- α-cristobalite SiO2(101) with a single-silanol density of 4.9 nm⁻², reaction O-Mg(C5H5)* + N2H4 → O-Mg(NHNH2)* + CpH (co-reactant's ligand exchange; following O-H* + MgCp2 → O-Mg(C5H5)* + CpH; the grafted Mg is bonded to one O and one OH of the surface), 1.63 nm² cell: transition-state theory on rev-vdW-DF2//r2SCAN+rVV10 (remark: r2SCAN+rVV10 missed its lab check on barriers; a lower path may exist; the products lie above the transition state) log10 of the first-order rate constant in s⁻¹ for barrier crossing from the adsorbed state at 400 °C 5.9